Crystal & Case & Functional & Remark & (0/-1) charge transition level above the Ge VBM [eV] \\
\hline
interstitial hydrogen near the interface between GeO2 and Ge(111) & z = 5.8 Å into a-GeO2 (z = 0 at interface 1), nearest bonded atoms 1 O at q = +1 and 1 O at q = -1 & TASK & one site in one model; a metastable level in HSE06; includes a wider rearrangement of the stack; the H stays a proton, with its electrons on the stack's own atoms; the same calculation in HSE06 missed its lab check & 0.26 \\